[optB88-vdW//r²SCAN+rVV10] Mo (110), bare, reaction C3H8N* + H2 → NMe3 + H* at a full inhibitor layer of trimethylamine (bound by NMe3 → C3H8N* + ½ H2; 3.3 per nm²), 1.54 nm² cell (remark: r2SCAN+rVV10 missed its lab check on layers' densities and losses; the saddle may be that of another motion): activation barrier (from the adsorbed state) = 0.41 eV, transition-state energy (relative to the separated reactants) = 0.27 eV, largest barrier from a minimum on the path itself = 1.60 eV